When the reaction MoCl5 → MoCl4* + Cl* at a full inhibitor layer of (dimethylamino)trimethylsilane (bound by SiMe3(NMe2) + H* → SiC3H9* + C2H7N; 2.5 per nm²) on OH-terminated disordered RuO$_{2}$ layer on Ru(0001) at 3.8 OH/nm², modelling native ruthenium oxide (1.57 nm² surface unit cell, gas-phase pressure of 10 Pa) is calculated with transition-state theory on rev-vdW-DF2//r2SCAN+rVV10 (remark: not checked against measurements; its electronic state is in doubt; one patch of a glass that a learned potential made; the product can fall back, so it assumes a further step that takes 1 s; the top may be a constrained point on the way into the layer; with estimated vibrations), the log10 of the net rate per site in s⁻¹, ignoring competing reactions (250 °C) is -14.0, the log10 of the net rate per site in s⁻¹, ignoring competing reactions (400 °C) is -14.2 and the log10 of the net rate per site in s⁻¹, ignoring competing reactions (550 °C) is -14.2.

We ran transition-state theory on HSE06-D3(BJ)//r2SCAN+rVV10 on the reaction W(CO)6 → W(CO)5* + CO on amorphous SiO$_{2}$ surface with an OH density of 4.1 nm⁻² (1.45 nm² surface unit cell, gas-phase pressure of 10 Pa) (remark: r2SCAN+rVV10 missed its lab check on sticking probabilities; one patch of a glass that a learned potential made; the slab has a lower form) and found that its log10 of the net rate per site in s⁻¹, ignoring competing reactions (150 °C) is -6.7, its log10 of the net rate per site in s⁻¹, ignoring competing reactions (250 °C) is -5.5, its log10 of the net rate per site in s⁻¹, ignoring competing reactions (350 °C) is -4.7 and its log10 of the net rate per site in s⁻¹, ignoring competing reactions (450 °C) is -4.1.

We ran transition-state theory on rev-vdW-DF2//r2SCAN+rVV10 on the reaction Ru(tmm)(CO)2* + H2 → RuH(CO)2(tmm·H)* (and then RuC6H8O2 leaves to the gas) on amorphous Si3N4 with 4.3 NH2 and 4.3 NH per nm², carrying the product of Ru(tmm)(CO)3 → Ru(tmm)(CO)2* + CO (1.16 nm² surface unit cell, gas-phase pressure of 10 Pa) (remark: not checked against measurements; an upper limit; its edge-sharing tetrahedra may be unusually reactive; one patch of a glass that a learned potential made; the slab has a lower form) and found that its log10 of the net rate per site in s⁻¹, ignoring competing reactions (150 °C) is -7.0, its log10 of the net rate per site in s⁻¹, ignoring competing reactions (250 °C) is -4.9, its log10 of the net rate per site in s⁻¹, ignoring competing reactions (350 °C) is -3.5 and its log10 of the net rate per site in s⁻¹, ignoring competing reactions (450 °C) is -2.5.

We ran transition-state theory on rev-vdW-DF2//r2SCAN+rVV10 on the reaction HfCp2Me2 → Hf(C5H5)2Me* + Me* (HfCp2Me2 = bis(cyclopentadienyl)dimethylhafnium) on bare copper(111) (0.88 nm² surface unit cell, gas-phase pressure of 10 Pa) (remark: this method missed its lab check on sticking probabilities; a lower path may exist; the product can fall back, so it assumes a further step that takes 1 s; with estimated vibrations) and found that its log10 of the net rate per site in s⁻¹, ignoring competing reactions (150 °C) is -8.8, its log10 of the net rate per site in s⁻¹, ignoring competing reactions (250 °C) is -9.8, its log10 of the net rate per site in s⁻¹, ignoring competing reactions (350 °C) is -10.5 and its log10 of the net rate per site in s⁻¹, ignoring competing reactions (450 °C) is -11.0.

We ran transition-state theory on optB88-vdW//r2SCAN+rVV10 on the reaction Zr(NMe2)4 → C8H23N4Zr* + H* (by C-H scission; Zr(NMe2)4 = tetrakis(dimethylamido)zirconium) at a full inhibitor layer of butanethiol (bound by BuSH → C4H9* + S* + ½ H2; 2.7 per nm²), less one molecule per cell, on bare tungsten(110) (1.48 nm² surface unit cell, gas-phase pressure of 10 Pa) (remark: not checked against measurements; assumes that the H is carried off; from a constrained structure, not a true saddle; its electronic state is in doubt; other bonds change too; the top may be a constrained point on the way into the layer; with estimated vibrations) and found that its log10 of the net rate per site in s⁻¹, ignoring competing reactions (150 °C) is 4.2, its log10 of the net rate per site in s⁻¹, ignoring competing reactions (250 °C) is 3.1 and its log10 of the net rate per site in s⁻¹, ignoring competing reactions (350 °C) is 1.6.

We ran transition-state theory on rev-vdW-DF2//r2SCAN+rVV10 on the reaction O-H* + WF6 → O-WF5* + HF on amorphous Al$_{2}$O$_{3}$ surface with an OH density of 7.2 nm⁻² (1.11 nm² surface unit cell, gas-phase pressure of 10 Pa) (remark: this method missed its lab check on sticking probabilities; a higher saddle may lie on the way; includes a surface proton's move; one patch of a glass that a learned potential made; other bonds change too; the slab has a lower form) and found that its log10 of the net rate per site in s⁻¹, ignoring competing reactions (150 °C) is 3.0, its log10 of the net rate per site in s⁻¹, ignoring competing reactions (250 °C) is 3.1, its log10 of the net rate per site in s⁻¹, ignoring competing reactions (350 °C) is 2.5 and its log10 of the net rate per site in s⁻¹, ignoring competing reactions (450 °C) is 2.1.

When the reaction Ru(EtCp)2 → C14H17Ru* + H* (by C-H scission, on the surface's metal atoms; Ru(EtCp)2 = bis(ethylcyclopentadienyl)ruthenium) at a full inhibitor layer of butanal (bound by butanal → C4H7O* + ½ H2; 5.6 per nm²), less one molecule per cell, on bare TiN(100) (1.78 nm² cell, gas at 10 Pa) is calculated with transition-state theory on r2SCAN+rVV10 (remark: not checked against measurements; a higher saddle may lie on the way; an unconfirmed saddle; assumes that the H is carried off; with estimated vibrations), the log10 of the net rate per site in s⁻¹, ignoring competing reactions (150 °C) is -19.1, the log10 of the net rate per site in s⁻¹, ignoring competing reactions (250 °C) is -15.6 and the log10 of the net rate per site in s⁻¹, ignoring competing reactions (350 °C) is -13.2.

We ran transition-state theory on HSE06-D3(BJ)//r2SCAN+rVV10 on the reaction MoOCl4 → MoOCl3* + Cl* on bare noncrystalline HfO$_{2}$ (1.19 nm² surface unit cell, gas-phase pressure of 10 Pa) (remark: r2SCAN+rVV10 missed its lab check on sticking probabilities; an upper limit; no saddle was found; one patch of a glass that a learned potential made; other bonds change too; the adsorbed molecule has a nearly broken bond) and found that its log10 of the net rate per site in s⁻¹, ignoring competing reactions (150 °C) is 4.2, its log10 of the net rate per site in s⁻¹, ignoring competing reactions (250 °C) is 4.2, its log10 of the net rate per site in s⁻¹, ignoring competing reactions (350 °C) is 4.1 and its log10 of the net rate per site in s⁻¹, ignoring competing reactions (450 °C) is 4.1.

We ran transition-state theory on rev-vdW-DF2//r2SCAN+rVV10 on the reaction [C4H9S]* + Mo(CO)6 → [C4H9S]Mo(CO)5* + CO at a full inhibitor layer of butanethiol (bound by BuSH → C4H9S* + ½ H2; 5.9 per nm²), less one molecule per cell, on bare Mo(110) (1.54 nm² cell, gas at 10 Pa) (remark: not checked against measurements; from a constrained structure, not a true saddle; the final products' energy is unknown; with estimated vibrations) and found that its log10 of the net rate per site in s⁻¹, ignoring competing reactions (150 °C) is -29.1, its log10 of the net rate per site in s⁻¹, ignoring competing reactions (250 °C) is -24.2 and its log10 of the net rate per site in s⁻¹, ignoring competing reactions (350 °C) is -20.9.

When the reaction Cl* + AsH3 → AsH2* + HCl on dimerized Si(100)-(2×1) surface saturated with one Cl atom per dimer atom (1.18 nm² surface unit cell, gas-phase pressure of 10 Pa) is calculated with transition-state theory on rev-vdW-DF2//r2SCAN+rVV10 (remark: this method missed its lab check on sticking probabilities), the log10 of the net rate per site in s⁻¹, ignoring competing reactions (150 °C) is -11.0, the log10 of the net rate per site in s⁻¹, ignoring competing reactions (250 °C) is -8.7, the log10 of the net rate per site in s⁻¹, ignoring competing reactions (350 °C) is -7.1 and the log10 of the net rate per site in s⁻¹, ignoring competing reactions (450 °C) is -5.9.

When the reaction O-H* + Hf(NMe2)4 → O-Hf(NMe2)3* + HNMe2 (Hf(NMe2)4 = tetrakis(dimethylamido)hafnium) at a full inhibitor layer of ethanol (bound by EtOH + OH* → C2H5O* + H2O; 3.4 per nm²), less one molecule per cell, on OH-terminated a-MoO$_{3}$ (4.1 OH/nm²) as a model for molybdenum native oxide (1.46 nm² surface unit cell, gas-phase pressure of 10 Pa) is calculated with transition-state theory on r2SCAN+rVV10 (remark: not checked against measurements; a structure isn't fully relaxed; from a constrained structure, not a true saddle; may be too low, as electrons probably enter the slab's coarsely sampled conduction band; one patch of a glass that a learned potential made; the true top may be higher; with estimated vibrations), the log10 of the net rate per site in s⁻¹, ignoring competing reactions (150 °C) is 4.1, the log10 of the net rate per site in s⁻¹, ignoring competing reactions (250 °C) is 4.1 and the log10 of the net rate per site in s⁻¹, ignoring competing reactions (350 °C) is 4.0.

We ran transition-state theory on ωB97M-V//r2SCAN+rVV10 on the reaction HfCl4 → HfCl3* + Cl* on amorphous Ta$_{2}$O$_{5}$ surface with an OH density of 4.7 nm⁻² (1.27 nm² surface unit cell, gas-phase pressure of 10 Pa) (remark: r2SCAN+rVV10 missed its lab check on sticking probabilities; an unconfirmed saddle; one patch of a glass that a learned potential made; the product can fall back, so it assumes a further step that takes 1 s; the slab has a lower form; with estimated vibrations) and found that its log10 of the net rate per site in s⁻¹, ignoring competing reactions (150 °C) is -1.6, its log10 of the net rate per site in s⁻¹, ignoring competing reactions (250 °C) is -1.5, its log10 of the net rate per site in s⁻¹, ignoring competing reactions (350 °C) is -1.4 and its log10 of the net rate per site in s⁻¹, ignoring competing reactions (450 °C) is -1.3.